Simulation summary

Within HSE06, monoclinic CuAg2C3N3Se2S [Cm, No. 8] (remark: doubtful: it includes the strain energy of another functional's geometry) is found to have an alloy formation enthalpy from the Cm parent compounds CuAg2C3N3S3 and CuAg2C3N3Se3 of 3.037 meV per atom.